First-principles data

Formula & Space group & Method & Result \\
\hline
tetragonal Pa$_4$N$_6$Te & I4/mmm & r²SCAN & calculated least direct gap 1.36 eV \\
In3Ga4Al5As12 & I-4 & r²SCAN & formation energy -0.5 eV per atom \\
trigonal Sc$_{15}$AcTe$_{16}$ & P$\bar{3}$m1 & r²SCAN & density 5.74 g/cm³; energy above competing phases 36 meV/atom; cohesive energy 4.45 eV/atom; states at Fermi level 0.67 per eV per atom \\
hexagonal Ni$_3$Li$_5$N$_3$ & P$\bar{6}$2m & r²SCAN & energy above competing phases -44 meV/atom; states at Fermi level 0.30 per eV per atom \\